Simulation summary

formula; symmetry; case; functional; remark; result
hexagonal molybdenum phosphide; P6_3/mmc; -; DFT (LDA); -; mean density of states in a window of roughly ±0.4 eV centred on EF 0.413 states/eV per atom
Hf4CN3; I4/mmm; -; rVV10; -; mean density of states in a window of roughly ±0.4 eV centred on EF 0.250 states/eV per atom
cubic Ta3TiC4; Pm-3m; neutral titanium antisite on the tantalum site, calculated in a cell of 32 atoms; DFT-PBE; doubtful; mean density of states in a window of roughly ±0.4 eV centred on EF 0.318 states/eV per atom
IrO2; P42/mnm; -; DFT-PBEsol; -; mean density of states in a window of roughly ±0.4 eV centred on EF 0.481 states/eV per atom
C15 CaAl2; -; neutral vacancy on the aluminum sublattice, calculated in a cell of 24 atoms; DFT-PBEsol; -; mean density of states in a window of roughly ±0.4 eV centred on EF 0.500 states/eV per atom
orthorhombic ordered Ni2Ge0.5Si0.5; Pmn2_1; -; DFT-PBE; -; mean density of states in a window of roughly ±0.4 eV centred on EF 0.437 states/eV per atom
Hf3Si2; P4/mbm; neutral Si vacancy, 30-atom cell; DFT-PBEsol; -; mean density of states in a window of roughly ±0.4 eV centred on EF 0.732 states/eV per atom
trigonal PbGe7; P3m1; neutral vacancy on the germanium sublattice (site 2 of 7), calculated in a cell of 32 atoms; GFN1-xTB (tight binding); -; mean density of states in a window of roughly ±0.4 eV centred on EF 0.309 states/eV per atom
trigonal Zr2TaC3; P-3m1; neutral vacancy on the carbon sublattice (next to 3 Ta and 3 Zr), calculated in a cell of 24 atoms; DFT-r2SCAN; -; mean density of states in a window of roughly ±0.4 eV centred on EF 0.238 states/eV per atom
polydymite (trinickel tetrasulfide); -; neutral vacancy on the sulfur sublattice, calculated in a cell of 28 atoms; DFT-PBEsol; -; mean density of states in a window of roughly ±0.4 eV centred on EF 0.536 states/eV per atom
orthorhombic diiron silicide; Fmmm; -; DFT-r2SCAN; -; "mean density of states in a window of roughly ±0.4 eV centred on EF 0.693 states/eV per atom; spin polarisation near the Fermi level -24.36 %; maximum local spin moment 1.782 Bohr magnetons"
trigonal TiMoS2Se2; P3m1; -; DFT (LDA); -; mean density of states in a window of roughly ±0.4 eV centred on EF 0.281 states/eV per atom
tetragonal Pb2TiRuO6; I4/m; fluorine incorporated on the oxygen sublattice (site 1 of 2), doped with 16.7% fluorine; DFT-r2SCAN; -; "mean density of states in a window of roughly ±0.4 eV centred on EF 0.224 states/eV per atom; spin polarisation near the Fermi level -76.11 %; net spin magnetization integrated over the cell 1 Bohr magnetons; maximum local spin moment 0.613 Bohr magnetons"
hexagonal Mn6SnBi; P-6m2; -; DFT (LDA); -; "mean density of states in a window of roughly ±0.4 eV centred on EF 1.101 states/eV per atom; spin polarisation near the Fermi level 6.63 %; maximum local spin moment 2.104 Bohr magnetons"
monoclinic ordered Ta0.8Nb0.2C; C2/m; -; AM05; -; mean density of states in a window of roughly ±0.4 eV centred on EF 0.319 states/eV per atom
monoclinic Ta5NbN6; Cm; neutral vacancy on the tantalum sublattice (site 3 of 4), calculated in a cell of 24 atoms; DFT-PBEsol; doubtful; mean density of states in a window of roughly ±0.4 eV centred on EF 0.245 states/eV per atom
orthorhombic TiVO4; Pmc2_1; -; PW91; -; "mean density of states in a window of roughly ±0.4 eV centred on EF 0.234 states/eV per atom; spin polarisation near the Fermi level 67.49 %; maximum local spin moment 0.951 Bohr magnetons"
monoclinic B4N3P; Cm; carbon incorporated on the nitrogen sublattice (site 2 of 3), site fraction 1/15; DFT-PBE; -; mean density of states in a window of roughly ±0.4 eV centred on EF 0.088 states/eV per atom
trigonal Ir3Ni2PtCu3; P31m; -; DFT-PBEsol; -; "mean density of states in a window of roughly ±0.4 eV centred on EF 1.184 states/eV per atom; spin polarisation near the Fermi level -12.52 %; maximum local spin moment 0.519 Bohr magnetons"
hexagonal VNbS4; P-6m2; -; rVV10; -; "mean density of states in a window of roughly ±0.4 eV centred on EF 0.567 states/eV per atom; spin polarisation near the Fermi level -13.04 %; maximum local spin moment 0.893 Bohr magnetons"
YCl; -; S substituting for Cl in a sheet, 5.56% S; DFT-PBE; doubtful; mean density of states in a window of roughly ±0.4 eV centred on EF 1.083 states/eV per atom
LiFeVO4; Cmcm; -; DFT-PBEsol; doubtful; "mean density of states in a window of roughly ±0.4 eV centred on EF 0.388 states/eV per atom; spin polarisation near the Fermi level -99.58 %"
Co3S4; I41/amd; -; RPBE; -; mean density of states in a window of roughly ±0.4 eV centred on EF 0.680 states/eV per atom
rock salt titanium mononitride; Fm-3m; neutral vacancy on the nitrogen sublattice, calculated in a cell of 32 atoms; DFT (LDA); doubtful: the k-mesh, or the interpolation on it, may be too coarse; mean density of states in a window of roughly ±0.4 eV centred on EF 0.406 states/eV per atom
HfZr3C4; I4/mmm; -; DFT-PBE; -; mean density of states in a window of roughly ±0.4 eV centred on EF 0.156 states/eV per atom
LaBC; I4mm; -; DFT-PBEsol; -; "mean density of states in a window of roughly ±0.4 eV centred on EF 0.477 states/eV per atom; mixing enthalpy with respect to I4/mmm LaC2 and I4/mmm LaB2 14.86 meV/atom"
C15 ZrV2; -; -; DFT-PBE; -; mean density of states in a window of roughly ±0.4 eV centred on EF 1.703 states/eV per atom
orthorhombic ScZrGa2Ge2; Amm2; neutral scandium antisite on the germanium site (next to 4 Ga, 2 Ge, 4 Sc and 2 Zr), calculated in a cell of 36 atoms; DFT-r2SCAN; -; mean density of states in a window of roughly ±0.4 eV centred on EF 0.443 states/eV per atom
TiIrO4; Cmmm; neutral Ir vacancy, 24-atom cell; DFT-PBE; -; mean density of states in a window of roughly ±0.4 eV centred on EF 0.526 states/eV per atom
AlB2-type yttrium diboride; P6/mmm; zirconium incorporated on the yttrium sublattice, site fraction 1/8; DFT-r2SCAN; -; mean density of states in a window of roughly ±0.4 eV centred on EF 0.273 states/eV per atom
trigonal Ta3NbV2N6; P321; -; DFT-PBE; doubtful; mean density of states in a window of roughly ±0.4 eV centred on EF 0.214 states/eV per atom
Al3In; I4/mmm; -; DFT-PBE; doubtful; mean density of states in a window of roughly ±0.4 eV centred on EF 0.440 states/eV per atom